Computed values

lead atom replacing tungsten in a free-standing 2H-WSe2 monolayer by rev-vdW-DF2 (remark: such values missed their lab check) → (0/+1) charge transition level above the VBM -0.03 eV, (0/+1) charge transition level below the CBM 1.63 eV, position of the +1/0 defect transition level relative to E_vac -5.34 eV, (−1/0) charge transition level above the VBM 0.83 eV, (−1/0) charge transition level below the CBM 0.77 eV, position of the 0/-1 defect transition level relative to E_vac -4.48 eV
HfZrO4 (space group Pc), S on O's site, on the O site with 2 Hf + 2 Zr neighbours at a mean 2.19 Å, net spin 0 μB at charge +6 and 1 μB at charge +5 by HSE (remark: it has rearranged away from the named sites; one charge is never the lowest (negative U); an unsure charge correction; a lower structure may be missing) → (+5/+6) charge transition level above the VBM 3.06 eV, (+5/+6) charge transition level below the CBM 2.56 eV
orthorhombic silicon carbodiimide nitride (Si2CN4) (space group Aea2, #41), gold dopant on a silicon site (AuSi) by G0W0@r²SCAN + r²SCAN relaxation energies (remark: spin-orbit coupling matters here, and is left out; less sure for a partly filled d or f shell; an unsure finite-size correction; the host's gap may be too narrow; not converged with the cell's size; not checked against measurements) → (−3/−2) charge transition level above the VBM 4.39 eV
orthorhombic zirconia (ZrO2) (space group Pca2_1, #29), cobalt interstitial (Co_i) by r²SCAN with HSE06 band edges (remark: a lower state may be missing; less sure for a partly filled d or f shell; the host's gap may be too narrow) → (−3/−1) charge transition level above the VBM 4.89 eV, (−3/−1) charge transition level below the CBM 0.61 eV
AlSb (space group F-43m), interstitial Ag by DD-RSH-CAM (remark: a lower state may be missing; the guest may have taken a host atom's site; spin-orbit coupling matters here, and is left out; less sure for a partly filled d or f shell; a charge may not be stable; this method missed its lab check) → (−1/0) charge transition level above the VBM 1.44 eV, (−1/0) charge transition level below the CBM 0.35 eV
monoclinic HfO2 (space group P21/c), F on O's site next to In on Hf's site, in its lowest form at each charge by DD-r²SCAN (remark: its two charges lie on unlike sites or axes; not checked against measurements) → (−2/0) charge transition level above the VBM 5.83 eV, pressure dependence of the (0/-2) level above EV, d(ET − EV)/dP 20 meV/GPa, pressure coefficient of the (0/-2) transition level relative to the conduction band, as depth below the CBM -13 meV/GPa
orthorhombic disilicon dinitride oxide (Si2N2O) (space group Cmc2_1, #36), hydrogen–nitrogen defect pair (H_i–N_O), most favourable atomic arrangement for each defect charge by HSEsol (remark: the pair may not be bound; not checked against measurements) → (−2/0) charge transition level above the VBM 5.52 eV, pressure dependence of the (0/-2) level above EV, d(ET − EV)/dP 33 meV/GPa, pressure coefficient of the (0/-2) transition level relative to the conduction band, as depth below the CBM 26 meV/GPa
alpha-quartz silica (space group P3_221, #154), sulfur–magnesium defect pair (SO–MgSi), most favourable atomic arrangement for each defect charge by r²SCAN (remark: not checked against measurements) → (−2/−1) charge transition level above the VBM 3.60 eV, pressure dependence of the (-1/-2) level above EV, d(ET − EV)/dP 65 meV/GPa, pressure coefficient of the (-1/-2) transition level relative to the conduction band, as depth below the CBM 28 meV/GPa
cubic ordered Mg0.25Zn0.75Se (space group P-43m, #215), germanium dopant on a magnesium site (GeMg), alloy with ordered site occupancies by DD-RSH-CAM (remark: a charge may not be stable) → (+1/+2) charge transition level above the VBM 1.78 eV, (+1/+2) charge transition level below the CBM 1.59 eV, (0/+1) charge transition level above the VBM 1.96 eV, (0/+1) charge transition level below the CBM 1.41 eV
4H-silicon carbide, vacancy–sulfur defect pair (VSi–SC), most favourable atomic arrangement for each defect charge by DD-r²SCAN (remark: the spin is unsure; its two charges lie on unlike sites or axes; not checked against measurements) → (0/+1) charge transition level above the VBM 1.57 eV, pressure dependence of the (+1/0) level above EV, d(ET − EV)/dP -4 meV/GPa, pressure coefficient of the (+1/0) transition level relative to the conduction band, as depth below the CBM 7 meV/GPa
theta-alumina (space group C2/m, #12), nitrogen–gallium defect pair (NO–GaAl), most favourable atomic arrangement for each defect charge by DD-r²SCAN (remark: not checked against measurements) → (0/+1) charge transition level above the VBM 2.13 eV, pressure dependence of the (+1/0) level above EV, d(ET − EV)/dP -8 meV/GPa, pressure coefficient of the (+1/0) transition level relative to the conduction band, as depth below the CBM 53 meV/GPa
Zr_Mo+O_S complex, two substituents on neighbouring sites, in isolated free-standing monolayer 2H-MoS2 by HSE (remark: such values missed their lab check) → (−2/−1) charge transition level above the VBM 1.95 eV, (−2/−1) charge transition level below the CBM 0.28 eV, position of the -1/-2 defect transition level relative to E_vac -4.43 eV
wurtzite aluminum nitride (space group P6_3mc, #186), hafnium–calcium defect pair (HfAl–CaAl), most favourable atomic arrangement for each defect charge by DD-r²SCAN (remark: its two charges lie on unlike sites or axes; not checked against measurements) → (0/+1) charge transition level above the VBM 1.16 eV, pressure dependence of the (+1/0) level above EV, d(ET − EV)/dP 2 meV/GPa, pressure coefficient of the (+1/0) transition level relative to the conduction band, as depth below the CBM 42 meV/GPa
an extra Ga atom in amorphous Al3O3N, mean over cells' lowest sites by PBEsol on r²SCAN geometries (remark: not checked against measurements; a learned potential made the glass; charge or spin leaves the guest in some cells) → (0/+1) charge transition level above the VBM 3.03 eV
zinc-blende ZnS (space group F-43m), interstitial Ru by r²SCAN with HSE06 band edges (remark: a lower state may be missing; less sure for a partly filled d or f shell; a charge may not be stable; the host's gap may be too narrow) → (−1/0) charge transition level above the VBM 3.12 eV, (−1/0) charge transition level below the CBM 0.25 eV, (−2/−1) charge transition level above the VBM 3.32 eV, (−2/−1) charge transition level below the CBM 0.06 eV
zircon-type hafnium silicate, boron dopant on a silicon site (BSi), spin-polarized, total moment 1 μB at charge state 0 and 0 μB at charge state -1 by HSE → (−1/0) charge transition level above the VBM 1.17 eV, (−1/0) charge transition level below the CBM 6.08 eV
stibnite Sb2S3 (space group Pnma), Li on Sb's site, on the 4c site with 6 S neighbours at a mean 2.84 Å by r²SCAN+rVV10 with HSE06 band edges (remark: a lower state may be missing) → (−2/0) charge transition level above the VBM 0.52 eV, (−2/0) charge transition level below the CBM 1.31 eV
triclinic ordered GeSe0.75S0.25 (space group P-1, #2), molybdenum interstitial (Mo_i), alloy with ordered site occupancies by DD-RSH-CAM (remark: a lower state may be missing; less sure for a partly filled d or f shell; this method missed its lab check) → (+2/+3) charge transition level above the VBM 0.58 eV, (+2/+3) charge transition level below the CBM 0.84 eV, (0/+2) charge transition level above the VBM 0.72 eV, (0/+2) charge transition level below the CBM 0.70 eV
C-type yttrium oxide, titanium dopant on an yttrium site (TiY), most favourable atomic arrangement for each defect charge by DD-r²SCAN (remark: not checked against measurements) → (−1/0) charge transition level above the VBM 5.95 eV, pressure dependence of the (0/-1) level above EV, d(ET − EV)/dP 47 meV/GPa, pressure coefficient of the (0/-1) transition level relative to the conduction band, as depth below the CBM -18 meV/GPa
zinc-blende aluminum arsenide (space group F-43m, #216), silicon–oxygen defect pair (SiAl–OAs), most favourable atomic arrangement for each defect charge by r²SCAN (remark: the pair may not be bound; one charge would lose its carrier to a band; not checked against measurements) → (+1/+2) charge transition level above the VBM -0.04 eV, pressure dependence of the (+2/+1) level above EV, d(ET − EV)/dP -104 meV/GPa, pressure coefficient of the (+2/+1) transition level relative to the conduction band, as depth below the CBM 84 meV/GPa
MgAl2O4 spinel (space group Fd-3m), Bi on Al's site by G0W0@r²SCAN + r²SCAN relaxation energies (remark: spin-orbit coupling matters here, and is left out; a charge may not be stable; the host's gap may be too narrow; not converged with the cell's size; not checked against measurements) → (−1/0) charge transition level above the VBM 7.14 eV, (−2/−1) charge transition level above the VBM 7.01 eV
rutile TiO2 (space group P42/mnm), Cr on Ti's site, net spin 2 μB at charge 0 and 3 μB at charge -1 by r²SCAN (remark: depends on the cell's size; this method missed its lab check) → (−1/0) charge transition level above the VBM 0.69 eV, (−1/0) charge transition level below the CBM 1.52 eV
Pb2ZrTiO6 (space group R3m), Re on Ti's site by HSE (remark: spin-orbit coupling matters here, and is left out; less sure for a partly filled d or f shell; the host's gap is unsure) → (+2/+3) charge transition level above the VBM 1.74 eV, (+2/+3) charge transition level below the CBM 2.18 eV
tetragonal PbTiO3 (space group P4mm), Na on Pb's site by DD-RSH-CAM (remark: a charge may not be stable; this method missed its lab check) → (−1/+1) charge transition level above the VBM 0.06 eV, (−1/+1) charge transition level below the CBM 3.80 eV